DFT results

Task: estimate the r2SCAN result for ScAuGe (space group P6_3mc, #186) (biaxial ε∥ = +2%, (11-20) plane).
Answer: strain energy Es 6.704 meV per atom and avg. in-plane stress (+ = tension) 2.851 GPa

Q: What does PBEsol give for Hg4ZnSe5 (space group R3m, #160) (ε_biax = +1% in the (0001) plane, all other strains zero)?
A: The ⟨dNN⟩ is 2.608 Å, the shortest Zn nearest-neighbour distance is 2.451 Å and the first-shell Zn bond distance (max.) is 2.573 Å.